Simulation summary

[r2SCAN meta-GGA] MgTa2O6 (P42/mnm), Sb substituting for Ta, 1 in 8: lattice constant a = 4.720 Å, lattice constant c = 9.200 Å, mean distance from the doped site to its 6 nearest neighbours = 1.987 Å, change in volume per atom = -0.067 %